HSE06 predicts that ScNiAs [F-43m] has a net magnetic moment μ of 0.00 μB per atom.
r2SCAN predicts that Co2Fe3Mn3Zr4 [P-6m2, hexagonal] has a net magnetic moment μ of 1.29 μB per atom.
r2SCAN predicts that Ba3Si6O12N2 [R-3, rhombohedral] has a net magnetic moment μ of 0.00 μB per atom.
r2SCAN predicts that MgV2B6 [R-3m] has a net magnetic moment μ of 0.00 μB per atom.
r²SCAN+rVV10 predicts that RhTe2 [C2/m, monoclinic] has a net magnetic moment μ of 0.00 μB per atom.
r2SCAN gives Zr9CsSe12 [P-62m, hexagonal] a net magnetic moment μ of 0.00 μB per atom.
r2SCAN gives Al3MgAs3Te [Pmc2_1, orthorhombic] a net magnetic moment μ of 0.00 μB per atom.
r2SCAN predicts that Ta3TiSi2 [P2_1/m, monoclinic] has a net magnetic moment μ of 0.00 μB per atom.
r2SCAN predicts that Zr9Li4N12 [C2/m, monoclinic] has a net magnetic moment μ of 0.00 μB per atom.
r²SCAN+rVV10 gives Bi2AgCuK4 [C2/m, monoclinic] a net magnetic moment μ of 0.00 μB per atom.
r²SCAN+rVV10 predicts that Al7O2 [P-3m1] has a net magnetic moment μ of 0.00 μB per atom.
r²SCAN+rVV10 predicts that KBeAs [P4/nmm] has a net magnetic moment μ of 0.00 μB per atom.
r²SCAN+rVV10 predicts that Pt6MoNb [P4/mmm, tetragonal] (remark: the magnetic order is undecided) has a net magnetic moment μ of 0.10 μB per atom.
r²SCANh gives TlSb31O48 [P1, triclinic] a net magnetic moment μ of 0.00 μB per atom.
r2SCAN gives Nb24KC12O8 [P-3m1, trigonal] a net magnetic moment μ of 0.00 μB per atom.
r2SCAN gives Ga3Ni4Si [R3, rhombohedral] a net magnetic moment μ of 0.00 μB per atom.
HSE06 predicts that RaSn2O5 [P21/c] has a net magnetic moment μ of 0.00 μB per atom.
r2SCAN predicts that Cu4Te2BrCl [I-42m, tetragonal] has a net magnetic moment μ of 0.00 μB per atom.
r2SCAN predicts that Co2NiGe3 [C2/m] has a net magnetic moment μ of 0.00 μB per atom.
r²SCAN+rVV10 gives Li3CuO3 [P42/mnm] a net magnetic moment μ of 0.00 μB per atom.
r²SCAN+U predicts that FeVSi2O6 [Pna21] has a net magnetic moment μ of 0.00 μB per atom.
r2SCAN gives WTi2C2N [P6_3/mmc, hexagonal] a net magnetic moment μ of 0.00 μB per atom.
HSEsol gives N3H12LiSn4F12 [P1, triclinic] a net magnetic moment μ of 0.00 μB per atom.
r2SCAN gives Cs18Br19 [P2/m, monoclinic] a net magnetic moment μ of 0.00 μB per atom.